Calculated properties

| formula | system | method | remark | result |
|---|---|---|---|---|
| a-InGaZnO (In:Ga:Zn = 4:2:3) | O atom (bonded to 3 In at 2.05 to 2.12 Å), defect-free quenched configuration #6 | LAK on r2SCAN geometries | such values missed their lab check; a learned potential made the glass | C_Q (e²qQ/h) of ¹⁷O 5.83 MHz |
| adsorbed cyclo-CH2CH2CH2CHCHCH on the (321) surface of molybdenum | - | rev-vdW-DF2 | - | shortest C–Mo bond length between adsorbate and surface 2.19 Å; longest intra-adsorbate C-C bond length 1.53 Å |
| gaseous MoCp(OH) | name: (cyclopentadienyl)(hydroxo)molybdenum | ωB97X-D3(BJ) | - | E_ZPE 2.621 eV |
| h-BN | (V_{B}–H_{i}) defect complex, at the measured lattice, charge 0, spin 1, about C2v symmetry, nucleus: N with 3 B at 1.44 to 1.45 Å, 2.36 Å from the atom with the most spin, mean of 2 alike, the higher in isotropic coupling's size of 2 such | DD-PBE0 on HSE06 geometries | the sign means little, as η is near 1 | ¹⁴N quadrupole coupling constant e²qQ/h 0.39 MHz |